Computed values

HfPdPt in #164 / r2SCAN meta-GGA / Vzz(Pt) 23.7 ×10²¹ V/m² / Pt quadrupolar asymmetry parameter ηQ 0.00
Na2ZnSn2S6 in Fdd2 / r2SCAN+rVV10 / one-dimensional rms displacement of Na atoms at 0 K 0.086 Å / one-dimensional rms displacement of Zn atoms at 0 K 0.051 Å / one-dimensional rms displacement of Sn atoms at 0 K 0.042 Å / one-dimensional rms displacement of S atoms at 0 K 0.058 Å
diamond-cubic germanium in #227, F in an interstitial position (F_i), Δμ at the growth limit of lowest defect ΔHf / r2SCAN with HSE06 band edges / ΔEf(q = +1) with the Fermi energy at the VBM 1.52 eV
AuBe12 in #139, 197Au Mössbauer spectrum / r2SCAN meta-GGA / quadrupolar splitting for Au 0.73 mm/s / Vzz(Au) 6.84 ×10²¹ V/m² / Au quadrupolar asymmetry parameter ηQ 0.00
Ba2HfO4 in #139, Ba on the Hf site (BaHf), Δμ at the growth limit of lowest defect ΔHf / r2SCAN with HSE06 band edges (remark: further charges may be stable) / formation energy (EF = Eg/2) 2.26 eV
LuAl3C3 in P63/mmc / r2SCAN + spin-orbit coupling (remark: The undoped crystal's own electrons and holes change the coefficient by 10 μV/K or more up to 10¹⁹ per cm³ at 600 K and up to 10²⁰ at 900 K, and the second set's often at heavier doping and lower temperature too. Those values, of which some even have their sign reversed, hang on the gap, and on giving electrons and holes the same relaxation time. r2SCAN usually makes a gap too narrow. HSE06 gives these bands a gap of 0.70 eV) / intrinsic Seebeck coefficient at 900 K with DOS scattering 4 μV K⁻¹
Ba4BiSbO in #107 / HSE06 + spin-orbit coupling / conductivity-to-relaxation-time ratio (undoped, a direction, 300 K) 1.9e-06 ×10¹⁸ per Ω m s / intrinsic electrical conductivity in the c direction divided by the relaxation time at 300 K 2.7e-07 ×10¹⁸ per Ω m s
SrIrO3 in #15 / r2SCAN meta-GGA / Vzz(Ir) 25.5 ×10²¹ V/m² / Ir quadrupolar asymmetry parameter ηQ 0.39
VCrPd6 in P4/mmm / r2SCAN + spin-orbit coupling / local orbital moment on V for spin quantisation along the c axis 0.011 μ_B / local orbital moment on Cr for spin quantisation along the c axis -0.001 μ_B / vanadium orbital moment m_orb for S ∥ a 0.009 μ_B / chromium orbital moment m_orb for S ∥ a 0.005 μ_B
Bi2MoO6 in #61 / r2SCAN meta-GGA / C12 2.5 GPa / C23 2.3 GPa
Ti5Fe4Al in #123 / r2SCAN + spin-orbit coupling / magnetic anisotropy energy density 0.15 MJ/m³ / anisotropy energy E_ani 0.033 meV per magnetic atom
ZnGa2Te3S in P1 / r2SCAN+rVV10 / one-dimensional rms displacement of Zn atoms at 298 K 0.119 Å / one-dimensional rms displacement of Ga atoms at 298 K 0.108 Å / one-dimensional rms displacement of Te atoms at 298 K 0.105 Å / one-dimensional rms displacement of S atoms at 298 K 0.107 Å
CaGa2P2 in #194, substitutional S impurity at the P site (SP) / DD-RSH-CAM / trap level Et − Ev (0/+) 0.56 eV / donor ionization energy (0/+) 0.20 eV / acceptor ionization energy (-/0) 0.74 eV / trap depth Ec − Et (-/0) 0.01 eV
Sc2GeS4 in #62 / r2SCAN + spin-orbit coupling / conductivity-to-relaxation-time ratio (undoped, a direction, 600 K) 5.7e-06 ×10¹⁸ per Ω m s / intrinsic electrical conductivity in the b direction divided by the relaxation time at 600 K 1.5e-05 ×10¹⁸ per Ω m s / intrinsic electrical conductivity in the c direction divided by the relaxation time at 600 K 8.5e-06 ×10¹⁸ per Ω m s
La2CoN in #71 / r2SCAN + spin-orbit coupling / magnetic anisotropy energy density 0.22 MJ/m³ / anisotropy energy E_ani 0.13 meV per magnetic atom
delafossite PrCuO2, valence-band holes / HSE06 hybrid DFT / highest power factor normalised by the relaxation time at 300 K 30 ×10¹⁰ W/(m K² s) / highest power factor normalised by the relaxation time at 600 K 54 ×10¹⁰ W/(m K² s) / highest power factor normalised by the relaxation time at 900 K 68 ×10¹⁰ W/(m K² s)